DFT results

Task: estimate the r2SCAN result for RbTlAu2I4 (I222, no. 23).
Answer: calculated lowest direct bandgap 3.052 eV